First-principles data

With GGA-PBE, we obtain for Ga3Al5Sb8 (Cm) a formation energy of -0.16 eV atom⁻¹.
With GGA-PBE, we obtain for the (110) surface of CsCl-type CsI (Pm-3m) (12.7 Å film) a calculated energy gap of 3.51 eV. In experiments on bulk CsI (Pm-3m), the band gap is 6.4 eV.